formula	symmetry	functional	result
AgAu6Sb	Fmmm, No. 69	r2SCAN meta-GGA	unscreened plasma frequency 5.97 eV; rms band velocity at the Fermi level 10.0 ×10⁵ m/s; electrical resistivity times electron MFP 14.3 ×10⁻¹⁶ Ω m²; minimum unscreened plasma frequency 5.36 eV; plasma frequency along the direction where it is highest 6.39 eV; product of resistivity and electron mean free path along the most favourable axis 12.0 ×10⁻¹⁶ Ω m²
ZrTi	Pmma	r2SCAN meta-GGA	unscreened plasma frequency 3.79 eV; rms band velocity at the Fermi level 3.58 ×10⁵ m/s; electrical resistivity times electron MFP 13.2 ×10⁻¹⁶ Ω m²; minimum unscreened plasma frequency 3.73 eV; plasma frequency along the direction where it is highest 3.90 eV; product of resistivity and electron mean free path along the most favourable axis 12.6 ×10⁻¹⁶ Ω m²
Au6In	P4/mmm, No. 123	r2SCAN meta-GGA	unscreened plasma frequency 6.37 eV; rms band velocity at the Fermi level 10.0 ×10⁵ m/s; electrical resistivity times electron MFP 13.0 ×10⁻¹⁶ Ω m²; minimum unscreened plasma frequency 6.25 eV; plasma frequency along the direction where it is highest 6.61 eV; product of resistivity and electron mean free path along the most favourable axis 11.7 ×10⁻¹⁶ Ω m²
InNbNi2	Fm-3m, No. 225	r2SCAN meta-GGA	unscreened plasma frequency 3.79 eV; rms band velocity at the Fermi level 3.83 ×10⁵ m/s; electrical resistivity times electron MFP 13.5 ×10⁻¹⁶ Ω m²
CoGaLa	P2_1/c, No. 14	r2SCAN meta-GGA	unscreened plasma frequency 2.05 eV; rms band velocity at the Fermi level 2.29 ×10⁵ m/s; electrical resistivity times electron MFP 28.8 ×10⁻¹⁶ Ω m²; minimum unscreened plasma frequency 1.81 eV; plasma frequency along the direction where it is highest 2.40 eV; product of resistivity and electron mean free path along the most favourable axis 21.3 ×10⁻¹⁶ Ω m²
MnS3TlZr	Cmcm, No. 63	r2SCAN meta-GGA	unscreened plasma frequency 2.09 eV; rms band velocity at the Fermi level 3.89 ×10⁵ m/s; electrical resistivity times electron MFP 46.5 ×10⁻¹⁶ Ω m²; minimum unscreened plasma frequency 0.30 eV; plasma frequency along the direction where it is highest 2.99 eV; product of resistivity and electron mean free path along the most favourable axis 24.4 ×10⁻¹⁶ Ω m²
NbS6Zr2	C2/m, No. 12	r2SCAN+rVV10	unscreened plasma frequency 2.18 eV; rms band velocity at the Fermi level 3.51 ×10⁵ m/s; electrical resistivity times electron MFP 39.1 ×10⁻¹⁶ Ω m²; minimum unscreened plasma frequency 0.72 eV; plasma frequency along the direction where it is highest 3.24 eV; product of resistivity and electron mean free path along the most favourable axis 19.6 ×10⁻¹⁶ Ω m²
Cu2Zn7	P-31m, No. 162	r2SCAN meta-GGA	unscreened plasma frequency 8.56 eV; rms band velocity at the Fermi level 12.1 ×10⁵ m/s; electrical resistivity times electron MFP 9.04 ×10⁻¹⁶ Ω m²; minimum unscreened plasma frequency 8.55 eV; plasma frequency along the direction where it is highest 8.57 eV; product of resistivity and electron mean free path along the most favourable axis 8.89 ×10⁻¹⁶ Ω m²
CaSn2Sb2	Cmcm	r2SCAN+rVV10	unscreened plasma frequency 3.62 eV; rms band velocity at the Fermi level 6.53 ×10⁵ m/s; electrical resistivity times electron MFP 30.0 ×10⁻¹⁶ Ω m²; minimum unscreened plasma frequency 1.67 eV; plasma frequency along the direction where it is highest 4.32 eV; product of resistivity and electron mean free path along the most favourable axis 23.1 ×10⁻¹⁶ Ω m²
AsBaCa	I4/mmm, No. 139	r2SCAN+rVV10	unscreened plasma frequency 1.48 eV; rms band velocity at the Fermi level 3.46 ×10⁵ m/s; electrical resistivity times electron MFP 80.9 ×10⁻¹⁶ Ω m²; minimum unscreened plasma frequency 0.27 eV; plasma frequency along the direction where it is highest 1.80 eV; product of resistivity and electron mean free path along the most favourable axis 54.7 ×10⁻¹⁶ Ω m²
Ag2Ga8Pt	C2/m, No. 12	r2SCAN meta-GGA	unscreened plasma frequency 5.25 eV; rms band velocity at the Fermi level 8.29 ×10⁵ m/s; electrical resistivity times electron MFP 15.7 ×10⁻¹⁶ Ω m²; minimum unscreened plasma frequency 4.56 eV; plasma frequency along the direction where it is highest 5.98 eV; product of resistivity and electron mean free path along the most favourable axis 12.9 ×10⁻¹⁶ Ω m²
GaO6Sr2Ti	Fm-3m, No. 225	r2SCAN meta-GGA	unscreened plasma frequency 2.09 eV; rms band velocity at the Fermi level 2.15 ×10⁵ m/s; electrical resistivity times electron MFP 27.1 ×10⁻¹⁶ Ω m²; charge-current spin polarization Pj -99 %
IrO6Sr2Zr	I4/m, No. 87	r2SCAN meta-GGA	unscreened plasma frequency 1.97 eV; rms band velocity at the Fermi level 2.41 ×10⁵ m/s; electrical resistivity times electron MFP 32.3 ×10⁻¹⁶ Ω m²; minimum unscreened plasma frequency 1.90 eV; plasma frequency along the direction where it is highest 2.00 eV; product of resistivity and electron mean free path along the most favourable axis 31.4 ×10⁻¹⁶ Ω m²
Mg2Rh	Cmcm, No. 63	r2SCAN meta-GGA	unscreened plasma frequency 4.83 eV; rms band velocity at the Fermi level 7.26 ×10⁵ m/s; electrical resistivity times electron MFP 16.1 ×10⁻¹⁶ Ω m²; minimum unscreened plasma frequency 3.82 eV; plasma frequency along the direction where it is highest 5.72 eV; product of resistivity and electron mean free path along the most favourable axis 11.9 ×10⁻¹⁶ Ω m²
CSi2W2Y2	C2/m, No. 12	r2SCAN meta-GGA	unscreened plasma frequency 2.59 eV; rms band velocity at the Fermi level 4.11 ×10⁵ m/s; electrical resistivity times electron MFP 33.7 ×10⁻¹⁶ Ω m²; minimum unscreened plasma frequency 2.38 eV; plasma frequency along the direction where it is highest 2.75 eV; product of resistivity and electron mean free path along the most favourable axis 29.4 ×10⁻¹⁶ Ω m²
CoPt3	C2/m	r2SCAN meta-GGA	unscreened plasma frequency 5.86 eV; rms band velocity at the Fermi level 4.42 ×10⁵ m/s; electrical resistivity times electron MFP 7.28 ×10⁻¹⁶ Ω m²; minimum unscreened plasma frequency 4.78 eV; plasma frequency along the direction where it is highest 7.08 eV; product of resistivity and electron mean free path along the most favourable axis 5.14 ×10⁻¹⁶ Ω m²
Co2IrPt2Rh2	C2/m, No. 12	r2SCAN meta-GGA	unscreened plasma frequency 3.96 eV; rms band velocity at the Fermi level 2.75 ×10⁵ m/s; electrical resistivity times electron MFP 10.0 ×10⁻¹⁶ Ω m²; minimum unscreened plasma frequency 3.67 eV; plasma frequency along the direction where it is highest 4.20 eV; product of resistivity and electron mean free path along the most favourable axis 9.18 ×10⁻¹⁶ Ω m²
CGdOs2P	Cmcm, No. 63	r2SCAN meta-GGA	unscreened plasma frequency 3.16 eV; rms band velocity at the Fermi level 4.19 ×10⁵ m/s; electrical resistivity times electron MFP 21.9 ×10⁻¹⁶ Ω m²; minimum unscreened plasma frequency 2.15 eV; plasma frequency along the direction where it is highest 4.05 eV; product of resistivity and electron mean free path along the most favourable axis 13.9 ×10⁻¹⁶ Ω m²
Nb2Se4TaTe2	P3m1, No. 156	r2SCAN+rVV10	unscreened plasma frequency 1.50 eV; rms band velocity at the Fermi level 2.29 ×10⁵ m/s; electrical resistivity times electron MFP 55.4 ×10⁻¹⁶ Ω m²; minimum unscreened plasma frequency 0.14 eV; plasma frequency along the direction where it is highest 1.83 eV; product of resistivity and electron mean free path along the most favourable axis 37.1 ×10⁻¹⁶ Ω m²
Al4Ge9Sr7	Fmm2, No. 42	r2SCAN meta-GGA	unscreened plasma frequency 1.84 eV; rms band velocity at the Fermi level 3.03 ×10⁵ m/s; electrical resistivity times electron MFP 48.1 ×10⁻¹⁶ Ω m²; minimum unscreened plasma frequency 1.05 eV; plasma frequency along the direction where it is highest 2.48 eV; product of resistivity and electron mean free path along the most favourable axis 29.9 ×10⁻¹⁶ Ω m²
Al4Au3RhY2	P-4m2, No. 115	r2SCAN meta-GGA	unscreened plasma frequency 4.35 eV; rms band velocity at the Fermi level 4.77 ×10⁵ m/s; electrical resistivity times electron MFP 13.6 ×10⁻¹⁶ Ω m²; minimum unscreened plasma frequency 3.20 eV; plasma frequency along the direction where it is highest 4.82 eV; product of resistivity and electron mean free path along the most favourable axis 10.8 ×10⁻¹⁶ Ω m²
HfPd2Sc	P4/mmm, No. 123	r2SCAN meta-GGA	unscreened plasma frequency 6.16 eV; rms band velocity at the Fermi level 5.74 ×10⁵ m/s; electrical resistivity times electron MFP 7.73 ×10⁻¹⁶ Ω m²; minimum unscreened plasma frequency 6.03 eV; plasma frequency along the direction where it is highest 6.40 eV; product of resistivity and electron mean free path along the most favourable axis 7.54 ×10⁻¹⁶ Ω m²
O7Ru2Sr3	I4/mmm, No. 139	r2SCAN meta-GGA	unscreened plasma frequency 2.82 eV; rms band velocity at the Fermi level 5.07 ×10⁵ m/s; electrical resistivity times electron MFP 32.3 ×10⁻¹⁶ Ω m²; minimum unscreened plasma frequency 0.25 eV; plasma frequency along the direction where it is highest 3.46 eV; product of resistivity and electron mean free path along the most favourable axis 21.7 ×10⁻¹⁶ Ω m²
Ca2CrNi3P4	P-4m2	r2SCAN meta-GGA	unscreened plasma frequency 3.08 eV; rms band velocity at the Fermi level 3.86 ×10⁵ m/s; electrical resistivity times electron MFP 24.6 ×10⁻¹⁶ Ω m²; minimum unscreened plasma frequency 1.91 eV; plasma frequency along the direction where it is highest 3.53 eV; product of resistivity and electron mean free path along the most favourable axis 19.6 ×10⁻¹⁶ Ω m²
Fe14GaZn	Cmmm, No. 65	r2SCAN meta-GGA	unscreened plasma frequency 5.09 eV; rms band velocity at the Fermi level 4.94 ×10⁵ m/s; electrical resistivity times electron MFP 11.5 ×10⁻¹⁶ Ω m²; minimum unscreened plasma frequency 4.85 eV; plasma frequency along the direction where it is highest 5.54 eV; product of resistivity and electron mean free path along the most favourable axis 8.72 ×10⁻¹⁶ Ω m²
MoNZr	P4/nmm, No. 129	r2SCAN meta-GGA	unscreened plasma frequency 4.99 eV; rms band velocity at the Fermi level 5.75 ×10⁵ m/s; electrical resistivity times electron MFP 12.5 ×10⁻¹⁶ Ω m²; minimum unscreened plasma frequency 4.69 eV; plasma frequency along the direction where it is highest 5.14 eV; product of resistivity and electron mean free path along the most favourable axis 12.2 ×10⁻¹⁶ Ω m²
InNZr3	R-3c, No. 167	r2SCAN meta-GGA	unscreened plasma frequency 1.82 eV; rms band velocity at the Fermi level 2.02 ×10⁵ m/s; electrical resistivity times electron MFP 32.3 ×10⁻¹⁶ Ω m²; minimum unscreened plasma frequency 1.74 eV; plasma frequency along the direction where it is highest 1.97 eV; product of resistivity and electron mean free path along the most favourable axis 27.9 ×10⁻¹⁶ Ω m²
tetragonal CoRh2Sb	-	r2SCAN meta-GGA	unscreened plasma frequency 5.22 eV; rms band velocity at the Fermi level 7.17 ×10⁵ m/s; electrical resistivity times electron MFP 13.9 ×10⁻¹⁶ Ω m²; minimum unscreened plasma frequency 4.27 eV; plasma frequency along the direction where it is highest 6.73 eV; product of resistivity and electron mean free path along the most favourable axis 8.54 ×10⁻¹⁶ Ω m²
Ca3Ni6Sn5	Immm, No. 71	r2SCAN meta-GGA	unscreened plasma frequency 3.57 eV; rms band velocity at the Fermi level 3.99 ×10⁵ m/s; electrical resistivity times electron MFP 17.0 ×10⁻¹⁶ Ω m²; minimum unscreened plasma frequency 2.77 eV; plasma frequency along the direction where it is highest 4.07 eV; product of resistivity and electron mean free path along the most favourable axis 12.3 ×10⁻¹⁶ Ω m²
HfSe6V2	C2/m, No. 12	r2SCAN+rVV10	unscreened plasma frequency 1.69 eV; rms band velocity at the Fermi level 2.99 ×10⁵ m/s; electrical resistivity times electron MFP 64.8 ×10⁻¹⁶ Ω m²; minimum unscreened plasma frequency 0.33 eV; plasma frequency along the direction where it is highest 2.18 eV; product of resistivity and electron mean free path along the most favourable axis 40.0 ×10⁻¹⁶ Ω m²
LaCu5Ga7	Imm2	r2SCAN meta-GGA	unscreened plasma frequency 4.96 eV; rms band velocity at the Fermi level 7.80 ×10⁵ m/s; electrical resistivity times electron MFP 16.3 ×10⁻¹⁶ Ω m²; minimum unscreened plasma frequency 4.72 eV; plasma frequency along the direction where it is highest 5.27 eV; product of resistivity and electron mean free path along the most favourable axis 14.3 ×10⁻¹⁶ Ω m²
C4OsSc3	C2/m, No. 12	r2SCAN meta-GGA	unscreened plasma frequency 2.91 eV; rms band velocity at the Fermi level 4.29 ×10⁵ m/s; electrical resistivity times electron MFP 26.8 ×10⁻¹⁶ Ω m²; minimum unscreened plasma frequency 1.85 eV; plasma frequency along the direction where it is highest 4.18 eV; product of resistivity and electron mean free path along the most favourable axis 13.4 ×10⁻¹⁶ Ω m²